{"formula": "Ti8C5 (0001)/hexagonal gallium nitride (0001)A, coincidence cell 2", "xc": "r2SCAN+rVV10", "remark": "this method failed a lab check: work of separation", "ideal work of separation [J/m^2]": 4.86}
{"formula": "iridium (110)/HfIr3 (110), coincidence cell 3", "xc": "r2SCAN+rVV10", "ideal work of separation [J/m^2]": 7.02, "smallest cross-interface atomic separation [Å]": 2.66, "work function of Ir minus that of HfIr3 [eV]": 0.203}
{"formula": "titanium (10-10)/zinc antimonate (101)", "xc": "r2SCAN+rVV10", "smallest cross-interface atomic separation [Å]": 1.84, "interfacial dipole shift [eV]": -1.54}
{"formula": "gallium nitride/Al0.6Si0.4O1.7 interface", "xc": "r²SCAN", "remark": "a learned potential made the glass", "insulator density [g/cm³]": 2.42, "ion-clamped dielectric constant of the insulator": 2.31}
{"formula": "I41/amd Mo2N(001) on Pnma SrSnO3(010)", "xc": "r2SCAN+rVV10 with HSE06 band edges", "remark": "this method failed a lab check: a barrier's change between two metals on one substrate", "Schottky barrier Φn [eV]": 0.302, "Schottky barrier Φp [eV]": 3.27}
{"formula": "lead telluride (100)/barium hydride bromide (001)", "xc": "r2SCAN+rVV10", "ideal work of separation [J/m^2]": 0.479, "smallest cross-interface atomic separation [Å]": 3.13, "interfacial dipole shift [eV]": 0.0813}
{"formula": "zinc selenide (110) covered by sodium sulfide (111)", "xc": "r2SCAN+rVV10 with HSE06 band edges", "valence band step from ZnSe to Na2S [eV]": -0.202, "conduction band step from ZnSe to Na2S [eV]": 1.04}
{"formula": "dicalcium germanide (100) covered by barium selenide (100)", "xc": "r2SCAN+rVV10 with HSE06 band edges", "valence band step from Ca2Ge to BaSe [eV]": -2.39, "conduction band step from Ca2Ge to BaSe [eV]": -0.421}
{"formula": "GaP", "case": "(110) face", "xc": "r²SCAN", "surface energy γ [J/m^2]": 0.9, "experimental value": "surface energy 1.9 J/m² (zinc-blende, (110) face)"}
{"formula": "copper (110)/cesium chloride (110)", "xc": "r2SCAN+rVV10", "remark": "this method failed a lab check: work of separation", "ideal work of separation [J/m^2]": 0.460}
{"formula": "beta-La", "xc": "r²SCAN", "work of adhesion to MgO(001) (r2SCAN) [J/m^2]": 0.29, "interfacial excess energy per unit area in contact with MgO(001) at the r²SCAN level [J/m^2]": 1.51, "Wad/W_coh on MgO(001) (r2SCAN)": 0.21}
{"formula": "magnesium silicon arsenide (001) covered by sodium chloride (100)", "xc": "r2SCAN+rVV10 with HSE06 band edges", "valence band step from MgSiAs2 to NaCl [eV]": -2.65, "conduction band step from MgSiAs2 to NaCl [eV]": 2.28}